DFT results

With DFT-PBEsol, we obtain for nickel monosilicide (NiSi) (space group Pnma) (MnP-type, b < a < c, uniaxial compression along [010], all other stress components relaxed) (remark: not well converged with the k-mesh, so an early peak may not be real) a true compressive stress (at 5% compressive strain) of 2.59 GPa and a true compressive stress (at 6% compressive strain) of 2.19 GPa. With DFT-HSE06, we obtain for O-deficient site (V_O) with added H close to the a-Al2O3/a-InGaZn4O7 interface (at a depth of 2.2 Å in amorphous InGaZn4O7 from interface 1) (remark: one site in one model; a lower structure may be missing; the passivant doesn't stay bonded at the defect; includes a wider rearrangement of the stack; its depth differs with its charge; not checked against measurements) a binding energy (positive if bound) relative to a free H atom (Fermi level at the VBM of amorphous InGaZn4O7) of 4.67 eV and a binding energy (positive if bound) relative to a free H atom (Fermi level at mid-gap of amorphous InGaZn4O7) of 3.43 eV. With PBEsol on r2SCAN+rVV10 geometries, we obtain for a Pca2_1 ZrO2 (001) slab in vacuum (8 cation layers) (polar direction [001], H2O taken up on top and bottom (2 each per 27 Å² cell), faces identified by the polarization of the freshly cut slab) (remark: not checked against measurements) an energy of the crystal that it was cut from relative to the bulk monoclinic (P21/c) phase of 52.3 meV per cation. With r2SCAN + defect scattering theory, we obtain for interstitial N in CaSi (space group Cmcm) (remark: not checked against measurements) a residual resistivity in the dilute limit (averaged over directions) of 41.2 μΩ cm per at.%, a residual resistivity in the dilute limit (along a) of 38.9 μΩ cm per at.%, a residual resistivity in the dilute limit (along b) of 63.7 μΩ cm per at.% and a residual resistivity in the dilute limit (along c) of 21.0 μΩ cm per at.%. Calculations on the Na + Xe system (two neutral atoms in free space) (lowest state found, referenced to the free atoms) with scalar-relativistic MP2 (remark: not checked against measurements) yield an interaction energy (0.2 Å apart) of 10464.0 eV, an interaction energy (0.25 Å apart) of 6456.3 eV, an interaction energy (0.3 Å apart) of 4298.8 eV, an interaction energy (0.4 Å apart) of 2131.8 eV, an interaction energy (0.45 Å apart) of 1544.1 eV and an interaction energy (0.5 Å apart) of 1146.5 eV. With HSE06 ΔSCF on r2SCAN+rVV10 geometries, we obtain for a C atom (bonded to 3 H and C; one of 3 alike) of intact adsorbed AlEt3 on hydroxyl-terminated α-Al2O3(0001) at a bridging OH coverage of 15.3 nm⁻² (0.73 nm⁻² coverage) (remark: its lab check passed, but had no case like this) a core-level C 1s binding energy (from the vacuum level of the adsorbate-free surface, calibrated to one measured line) of 288.61 eV. With DFT-HSE06, we obtain for wurtzite GaN with Sr on 12.5% of the cation sites and Hf on 12.5% of the cation sites (stress-free, one quasi-random Ga36Sr6Hf6N48 cell) (remark: not checked against measurements) a longitudinal sound speed along c at open circuit of 6.40 km/s. Calculations on polar Pca2₁ HfO2 containing Ba on 3.12% of cation sites together with compensating O-site vacancies on 1.56% of O sites (lattice-matched to the polar phase's (001) plane under +1% biaxial strain, own minimum-energy orientation, cation disorder from a single Hf31BaO63 SQS) with r2SCAN+rVV10 yield a mean Bader charge of Ba of 1.53 e, a mean Bader charge of Hf of 2.73 e and a mean Bader charge of O of -1.36 e. With rev-vdW-DF2//r2SCAN+rVV10, we obtain for the reaction O-H* + MoCl5 → O-MoCl4* + HCl at a full inhibitor layer of bis(dimethylamino)dimethylsilane (bound by SiMe2(NMe2)2 + H* → SiC4H12N* + C2H7N; 1.4 per nm²) on Cu2O(100) slab with 5.6 bridge-bonded OH per nm² (native Cu oxide model) (in-plane cell area 1.43 nm²) (remark: not checked against measurements) a reaction energy (from the separated reactants to the adsorbed products) of -1.66 eV and a reaction energy (from the separated reactants to the separated products) of -1.24 eV. Calculations on gaseous NbO2Cl⁺ (doublet, cation of: chlorodioxoniobium) with ωB97X-D3(BJ) yield a highest Hirshfeld spin population on one O atom of 0.89 and a Hirshfeld spin population on the Cl atom of 0.00. Calculations on wurtzite ZnO doped with 33.3% Be on the cation sites (σ = 0, single SQS configuration, Zn32Be16O48) with r2SCAN+rVV10 (remark: not checked against measurements) yield a lattice constant a of 3.050 Å and a lattice constant c of 4.905 Å. Calculations on a surface Si atom (bonded to 3 N, and to O of the adsorbate; 1.7 Å below the adsorbate-free surface's top heavy atom; one of 2 alike) beside reacted O3 (split into O (on Si) and O2 (on N and Si)) on β-Si3N4 (0001) surface without adsorbates (0.67 nm⁻² coverage) with PBEsol ΔSCF on r2SCAN+rVV10 geometries (remark: its lab check passed, but had no case like this; the surface is metastable, as it has a lower form; other products may be lower) yield a core-level Si 2p3/2 binding energy (from the vacuum level of the adsorbate-free surface, calibrated to one measured line) of 107.14 eV and a core-level Si 2p3/2 binding-energy shift (relative to the substrate's own line) of 0.41 eV. Calculations on Ni on Ge's site in rutile GeO2 (space group P42/mnm) (in its lowest form at each charge) with DD-r2SCAN (remark: not checked against measurements) yield a lowest principal value of the elastic dipole (positive if it expands the crystal) (charge 0) of -4.7 eV, a middle principal value of the elastic dipole (positive if it expands the crystal) (charge 0) of -3.4 eV and a highest principal value of the elastic dipole (positive if it expands the crystal) (charge 0) of -2.5 eV. With DD-PBE0, we obtain for interstitial chlorine in low-density amorphous InGaZnO4 (5.53 g/cm³) (mean over sites, Fermi level at the conduction band minimum, against ½Cl2) (remark: a learned potential made the glass; not checked against measurements) a formation energy (charge -1) of -1.56 eV. With HSE06 on r2SCAN+rVV10 geometries, we obtain for polar orthorhombic (Pca21) ZrO2 with uncompensated vacancies on 1.56% of the O sites ((111) film at 0% biaxial strain, Zr32O63 cell) (remark: not checked against measurements) a calculated band gap (counting any defect levels) of 2.32 eV. Calculations on the reaction O-H* + RuO4 → O* and (RuO4·H)* on amorphous MoO3 with 4.1 OH/nm² (model of the native oxide on Mo) (1.46 nm² supercell, gas pressure 10 Pa) with transition-state theory on r2SCAN+rVV10 (remark: this method missed its lab check on sticking probabilities; a lower path may exist; one patch of a glass that a learned potential made; with estimated vibrations) yield a log10 of the prefactor of the reaction from the adsorbed state in s⁻¹ (250 °C) of 13.2 and a log10 of the rate constant of the reaction from the adsorbed state in s⁻¹ (250 °C) of 2.0. Calculations on an interstitial Ba impurity in hydrogenated silicon carbonitride dielectric (amorphous SiCN:H, [H] = 39 at.%) (q = +1 e, Fermi level in mid-gap, arithmetic mean over the global-minimum sites of the cells) with DD-PBE0 on r2SCAN geometries (remark: not checked against measurements; the glass is a bond-switching model; charge or spin leaves the guest in some cells; the glass settled further in some cells) yield a solution energy (against a free Ba atom) of -1.83 eV. Calculations on an O atom (bonded to 2 Si at 1.64 Å with an angle of 143°; 4.1 Å from the defect's centre; 0.1 Å into the Si from the interface) at a Si dangling bond (backed by three Si) (charge -1; 0.2 Å into the Si from the interface) in a stack of HfSiO4/Si(001) interface with HSE06 ΔSCF (remark: atoms' shifts narrowly missed their lab check; one small model of the interface) yield a core-level O 1s binding-energy shift (relative to the same atom without the defect) of -0.37 eV. With r2SCAN+rVV10//rev-vdW-DF2, we obtain for I adatom on Si-terminated Mo3Si(110) (remark: the same calculation in rev-vdW-DF2 missed its lab check on binding energies) a harmonic free energy of adsorption at 10 Pa (200 °C) of -1.57 eV, a harmonic free energy of adsorption at 10 Pa (300 °C) of -1.37 eV and a harmonic free energy of adsorption at 10 Pa (400 °C) of -1.17 eV. Calculations on gaseous BiF with ωB97M-V//PBE0-D3(BJ) (remark: spin-orbit coupling is treated only roughly) yield a ground-state spin multiplicity of 3. With DD-RSH-CAM, we obtain for a Ca-for-Hf substitution in tetragonal hafnium(IV) oxide a distance from the Ca atom to its nearest neighbour, O (charge 0) of 2.23 Å, a displacement of the Ca atom from the lattice site (charge 0) of 0.05 Å, a distance from the Ca atom to its nearest neighbour, O (charge -2) of 2.28 Å and a displacement of the Ca atom from the lattice site (charge -2) of 0.02 Å. Calculations on a near-interface Ga dangling bond backed by three N, SiO2 on the polar faces of GaN (0.7 Å into the GaN from interface 1, the Ga face, (0001), of GaN against SiO2, total charge 0, reaction: Ga-H + H2O → Ga-OH + H2) with HISS (remark: one path at one site in one model; an end point may not be fully relaxed; more than one step, with one saddle converged; not checked against measurements) yield an energy of the transition state relative to the neutral passivated site alone and H2O in the gas of 1.13 eV. With CCSD(T)//ωB97X-D3(BJ), we obtain for the gas-phase dissociative ionization e⁻ + LuOF → LuO + F⁺ + 2 e⁻ (remark: not checked against measurements) a thermochemical threshold energy at 0 K of 23.00 eV. Calculations on the gas-phase reaction Si(OH)3 → Si(OH)2 + OH with r2SCAN-D4//PBE0-D3(BJ) (remark: not checked against measurements) yield a bond dissociation enthalpy at 298 K of 351.0 kJ/mol. Calculations on BCl3 adsorbed on the clean Mo(110) surface (coverage 0.89 per nm², reacted: split into BCl (on Mo) and 2 × Cl (on Mo), 2 B-Cl bonds opened) with rev-vdW-DF2 (remark: the same calculation in r2SCAN+rVV10 missed its lab check; other products may be lower) yield a reactive adsorption energy from the gas (negative if exothermic) of -4.41 eV. With HSE06 + one-dimensional multiphonon theory, we obtain for substitutional Rh in diamond cubic elemental silicon (space group Fd-3m) (μ_tot(q = +1) = 0 μB, μ_tot(q = 0) = 1 μB) (remark: other routes probably dominate; such values missed their lab check badly, and real capture can be far faster) a direct multiphonon capture cross-section at 300 K (hole capture at charge 0) of 2.8e-18 cm², a direct multiphonon capture cross-section at 150 K (hole capture at charge 0) of 3.1e-20 cm², a direct multiphonon capture cross-section at 450 K (hole capture at charge 0) of 3.1e-17 cm², a direct multiphonon capture coefficient at 300 K (hole capture at charge 0) of 4.3e-11 cm³/s and an activation energy of the capture cross-section near 300 K (hole capture at charge 0) of 0.17 eV. Calculations on the step Al(acac)(CH3)_ads → Al(CH3)_ads + acac_ads on the Al/Co-terminated CoAl(110) slab (acac: acetylacetonate) with rev-vdW-DF2 (remark: this method missed its lab check; the program warned about an electronic state; the saddle has no imaginary mode on a rigid slab; DFT didn't follow the whole path) yield an activation barrier from the adsorbed reactant of 0.83 eV. Calculations on the gas-phase reaction Hf(NEtMe)(OMe)3 → HfH(OMe)3 + MeN=CHMe with CCSD(T)//PBE0-D3(BJ) (remark: not checked against measurements) yield a reaction enthalpy at 298 K of 170.5 kJ/mol. Calculations on a Zn atom (bonded to 4 O at 1.90 to 2.00 Å) in amorphous In-Ga-Zn oxide (In:Ga:Zn = 1:3:2) (defect-free, quenched sample 1) with LAK on r2SCAN geometries (remark: such values missed their lab check; a learned potential made the glass) yield a quadrupole coupling C_Q of ⁶⁷Zn of -18.1 MHz. Calculations on the K + In system (two neutral atoms in free space) (lowest electronic state found, interaction energy divided by the bare nuclear Coulomb repulsion) with scalar-relativistic r2SCAN (remark: not checked against measurements) yield a screening function (0.25 Å apart) of 0.181, a screening function (0.3 Å apart) of 0.144, a screening function (0.35 Å apart) of 0.114, a screening function (0.4 Å apart) of 0.0912, a screening function (0.45 Å apart) of 0.0745 and a screening function (0.5 Å apart) of 0.0617. With r2SCAN+rVV10//rev-vdW-DF2, we obtain for Ti(N(CH3)2)Cl adsorbed on Si-terminated C49-TiSi2(021) (axes a < c < b) (remark: the same calculation in rev-vdW-DF2 missed its lab check) a formation energy (against Ti(s), CH4(g), NH3(g), HCl(g) and H2(g)) of -1.82 eV. With B3LYP-D4/C-PCM with 12 explicit outer waters, we obtain for [Ru(H2PO4)2(H2O)4]⁺ in aqueous solution (octahedral, doublet, ligand bound by 2 phosphoryl O, protonated at phosphoryl O ×4; ligand, in any protonation state: phosphate) a mean bond length from Ru to the ligand's phosphoryl O of 2.021 Å, a mean bond length from Ru to water of 2.077 Å, a number of hydrogen bonds donated to the outer waters of 9 and a number of hydrogen bonds accepted from the outer waters of 6.